DFT results

DFT (PBEsol) predicts that the neutral Ga self-interstitial (Ga_i) in ordered In4.5Ga0.5Sn (P4/mmm) (24 atoms per supercell) (remark: doubtful: a label or description may not fit the structure that was computed) has a maximum host-atom displacement of 3.559 Å.
MACE-MPA-0 (machine-learned potential) gives ordered Sc4Se1.5S1.5 (C2/m) a formation energy of -1.45 eV atom⁻¹.
PET-MAD-S 1.6 (machine-learned potential) predicts that Mg substituting for Ca in SrCa2Pt9 (C2/m) (1 in 6) has an energy of substitution of 1.26 eV.
r2SCAN meta-GGA gives NbSc2B6 (P6/mmm) a stiffness matrix element C33 of 431.8 GPa, a stiffness matrix element C44 of 241.5 GPa, a VRH Poisson's ratio of 0.114, a longitudinal wave velocity of the polycrystalline aggregate of 10.77 km/s, a polycrystalline transverse sound velocity of 7.107 km/s and an elastic-constant Debye temperature T_D of 1088 K.
r2SCAN+D3(BJ)-ATM gives InHf2N (R3m) a D(E) averaged from about 0.4 eV below to about 0.4 eV above E_F of 0.345 states/eV per atom.
BEEF-vdW gives Sc substituting for Hf in Hf3ZrC2 (R-3m) (1 in 12) a D(E) averaged from about 0.4 eV below to about 0.4 eV above E_F of 0.538 states/eV per atom.
HSE06 hybrid DFT gives Pd3Ag5 (Cmmm) a D(E) averaged from about 0.4 eV below to about 0.4 eV above E_F of 0.240 states/eV per atom.
vdW-DF-cx predicts that AlZn3La(100) (I4mm) (film thickness 8.6 Å) has a work function of 2.97 eV.
HISS predicts that I substituting for At (site 3 of 3) in TaAt4 (C2/m) (1 in 24) has a calculated widest DOS gap near the Fermi level E_F of 0.958 eV and a calculated occupied-unoccupied gap of 0.958 eV.
HSE06 hybrid DFT gives Sn at the Nb position (Sn_Nb) in NbTi2B4 (Immm) (sublattice concentration 1/5) an energy of substitution of 6.71 eV.
r2SCAN meta-GGA gives the (0001) surface of Co2Pt3Ni (P-3m1) (19.3 Å film) a work function of 4.88 eV.
r2SCAN meta-GGA gives Cl substituting for Te in Sc2TeSe (P63/mmc) (1 in 8) an energy of substitution of 0.30 eV.
HSEsol predicts that Ni at the Co position (Ni_Co) in CoIrZrMg (F-43m) (sublattice concentration 1/8) has a D(E) averaged from about 0.4 eV below to about 0.4 eV above E_F of 0.350 states/eV per atom, a spin polarization around the Fermi energy of -1.14 % and a maximum local spin moment of 1.556 μB.
HSE06 hybrid DFT gives neutral Cr on the Mg site (Cr_Mg) in GaCr3Mg2S8 (R-3m) (pure-element reservoirs, 28-atom supercell) (remark: not the ground state; doubtful: it includes the strain energy of another functional's geometry) a formation enthalpy of 1.91 eV.
DFT-LDA gives Al5Ni2Pt2Ru(110) (P4mm) (film thickness 8.5 Å) a D(E) averaged from about 0.2 eV below to about 0.2 eV above E_F of 0.456 states/eV per atom.
HSE06 hybrid DFT gives GaNaSe2 (I-42d) a calculated band gap of 2.85 eV.